Calculated properties

optB88-vdW//r²SCAN+rVV10 run on bare NiSi(010), in the setting Pnma, whose b is the shortest axis, MoO2Cl2 adsorbed on a full inhibitor layer of aniline (bound by aniline → C6H6N* + H*; 2.7 per nm²), 1.13 nm² cell (remark: not checked against measurements; the slab has a lower form) finished: adsorption energy for molecular (undissociated) adsorption, negative if favorable = -2.71 eV
transition-state theory on optB88-vdW//r²SCAN+rVV10 run on model native oxide of copper, Cu2O(100) with 5.6 bridging OH per nm², holding the surface product of O-H* + MoOCl4 → O-MoOCl3* + HCl, reaction MoOCl3* + H2 → MoHOCl2* + HCl, 1.43 nm² cell, gas at 10 Pa (remark: not checked against measurements; the precursor's own reaction is doubtful) finished: log10(r_net / s⁻¹) per site at 150 °C, competing reactions neglected = -10.0, log10(r_net / s⁻¹) per site at 250 °C, competing reactions neglected = -7.3, log10(r_net / s⁻¹) per site at 350 °C, competing reactions neglected = -5.6, log10(r_net / s⁻¹) per site at 450 °C, competing reactions neglected = -4.5
r²SCAN+rVV10 run on unpassivated a-HfO2 slab without adsorbates, reaction Ru(tmm)(CO)3 → RuC7H6O3* (in which its C bonds to the surface's O; Ru(tmm)(CO)3 = tricarbonyl(trimethylenemethane)ruthenium), 1.19 nm² cell (remark: one patch of a glass that a learned potential made) finished: dTS(C–O) of the bond formed in the reaction = 2.01 Å, lower bound on the imaginary frequency of the transition state = 181 1/cm, zero-point energy of the transition state less that of the separated reactants = 0.01 eV
transition-state theory on r²SCAN+rVV10 run on bare Ru(0001) surface, H2 adsorbed on a full inhibitor layer of 2,2,6,6-tetramethyl-3,5-heptanedione (enol) (bound by Hthd → C11H19O2* + ½ H2; 1.9 per nm²), 1.57 nm² cell (remark: this method missed its lab check on layers' densities and losses) finished: Arrhenius activation energy for molecular desorption (250 °C) = 0.57 eV, log₁₀ of the Arrhenius prefactor for desorption of the intact molecule, in s⁻¹, at 250 °C = 15.1, log10 of the molecular desorption rate constant in s⁻¹ at 150 °C = 8.3, log10 of the molecular desorption rate constant in s⁻¹ at 250 °C = 9.6, log10 of the molecular desorption rate constant in s⁻¹ at 350 °C = 10.5, log10 of the molecular desorption rate constant in s⁻¹ at 450 °C = 11.1